Calculated properties

When the reaction CH3CH* + O* → CH3C* + OH* on Mo(111) is calculated with harmonic transition-state theory on rev-vdW-DF2 (remark: this method missed its lab check on barriers), the log10 of the forward rate constant in s⁻¹ (200 °C, per site at unit coverages) is 5.6, the log10 of the forward rate constant in s⁻¹ (300 °C, per site at unit coverages) is 6.8, the log10 of the forward rate constant in s⁻¹ (400 °C, per site at unit coverages) is 7.6 and the log10 of the backward rate constant in s⁻¹ (300 °C, per site at unit coverages) is 7.3.
When the decomposition of adsorbed AlH(hfac) to adsorbed AlH and adsorbed hfac on Ru(0001) (hfac: hexafluoroacetylacetonate) is calculated with harmonic transition-state theory on r²SCAN+rVV10//rev-vdW-DF2 (remark: the same calculation in rev-vdW-DF2 missed its lab check on barriers), the log10 of the forward rate constant in s⁻¹ (200 °C) is -2.0, the log10 of the forward rate constant in s⁻¹ (300 °C) is 0.7, the log10 of the forward rate constant in s⁻¹ (400 °C) is 2.6 and the log10 of the backward rate constant in s⁻¹ (300 °C, per site at unit coverages) is 10.0.